## B2 ScZn, (110) face, slab thickness = 4.7 Å
r²SCAN results
calculated band gap: 0.00 eV

## MgAu$_5$Cu$_4$ [P4/mmm], (101) face, slab thickness = 12.4 Å
r²SCAN results
calculated band gap: 0.00 eV

## Ca$_2$IrRhSi$_2$ [P2$_1$/m]
GGA-PBEsol results
calculated band gap: 0.00 eV

## MgZnO$_2$ [P4/nmm], (100) face, slab thickness = 9.0 Å
HSE results
calculated band gap: 2.42 eV
measured: Mg0.5Zn0.5O (alloy): band gap 4.5 eV (film)

## Ti$_2$TaSn [P4/mmm]
mBEEF results
calculated band gap: 0.00 eV

## CrCo$_5$ [Cm], (010) face, slab thickness = 4.9 Å
GGA-PBEsol results
calculated band gap: 0.00 eV

## BaZn2AsSb [P4/nmm], (100) surface, 7.3 Å film
HSE results
calculated band gap: 0.00 eV

## Ir2In5 [C2/c], (001) surface, 11.4 Å film
r2SCAN+SOC results
calculated band gap: 0.00 eV